Calculated properties

crystal	symmetry	system	functional	remark	result
TeAsCl	#36	-	HSE06+D3	-	theoretical band gap 1.79 eV
ordered Sc0.2In0.8N	#8	Al_In defect (site 4 of 4), 1/12 substitution	DFT (r2SCAN)	-	substitution energy -2.72 eV
PdCu4Sb	#216	Co_Cu defect, 1/16 substitution	PBEsol+DMFT	-	largest lasting moment of a d shell in the paramagnet 1.075 μB; largest instantaneous moment of a d shell 1.631 μB
KSnH	Ama2	(100) surface, 9.3 Å film	DFT (LDA)	-	ionization energy 3.31 eV
HfZrCoSi2	#12	-	DFT (r2SCAN)	-	volume 15.6 Å³/atom
SrZnBiSb(100)	#139	9.0-Å-thick slab	HISS+SOC	doubtful: it includes the strain energy of another functional's geometry	surface energy 0.49 J/m2
MnFeAl2	Cmcm	(110) surface, 4.1 Å film	DFT-PBEsol	-	surface energy 1.94 J/m2
La4SbSe2S	#74	-	PET-OMat-S (machine-learned potential)	without LO-TO splitting	top optical phonon 211 cm-1
SrNi3Al2	P6/mmm	In substituting for Al, 1 in 12	vdW-DF-cx	doubtful: it includes the strain energy of another functional's geometry	substitution energy 1.00 eV
KRb4AuO2Te	#123	-	r²SCAN+rVV10	doubtful: it includes the strain energy of another functional's geometry	energy of mixing from K5AuO2Te and Rb5AuO2Te in the P4/mmm structure 6.679 meV/atom
Pt3Cu2	P4/m	neutral Cu vacancy, 30-atom cell	TM	-	density of states within about 0.4 eV of the Fermi level 0.950 states/eV per atom
FePt4Ni4	#139	-	DFT-PBEsol	-	lowest optical phonon at the zone centre (negative if imaginary) 95.36 cm⁻¹
WCo2Al(110)	#123	5.7-Å-thick slab	SOGGA	-	work function 4.74 eV
CsAsF4	C2	(100) surface, 15.2 Å film	hybrid DFT (HSE06)	-	electron affinity 1.48 eV
delta-LiAlO2	-	V_O^0 defect, 40-atom supercell, elemental reference states	DFT (r2SCAN)	-	defect formation energy 7.51 eV
Hf6PtTe2	#189	-	DFT (r2SCAN)	-	energy of formation -0.63 eV/atom
AlPS4	#12	-	HSE06+D3	-	theoretical smallest direct gap 3.367 eV
Ti2PdAl8	#123	Hf_Ti defect, 1/8 substitution	DFT (r2SCAN)	-	substitution energy 0.00 eV
MnFe2F8(101)	#121	8.7-Å-thick slab	hybrid DFT (HSE06)	not the ground state; doubtful: the result may have an error that comes from the set-up or the analysis	largest spin moment on one atom 4.402 μB
Si3CGe2	C2221	neutral Ge vacancy (site 2 of 2), 24-atom cell, from the pure elements	MACE-MPA-0 (machine-learned potential)	-	defect formation energy 0.78 eV
Li3SbO4(110)	#13	7.6-Å-thick slab	EV93	-	ionization energy 4.13 eV
Y8PSe4S3	#166	P_Se^0 defect (site 1 of 2), simulation box of 32 atoms	DFT-PBEsol	-	density of states within about 0.4 eV of the Fermi level 0.379 states/eV per atom
Ti3Mn8Al	P3m1	-	DFT (LDA)	-	density of states within about 0.4 eV of the Fermi level 1.152 states/eV per atom
L12 Pt3In	#221	Ga_Pt defect, 1/24 substitution	DFT (r2SCAN)	-	lattice constant a 4.015 Å; mean distance from the doped site to its 12 nearest neighbours 2.813 Å; change in volume per atom 0.034 %